When Cu₃NaS₂SeTeZr in Cm is calculated with LDA (remark: doubtful: the cell and its end members may not have kept one structure), the ΔE_mix vs. Cmm2 NaCu₃ZrSe₂S₂ and Cmm2 NaCu₃ZrTe₂S₂ is -13.90 meV per atom.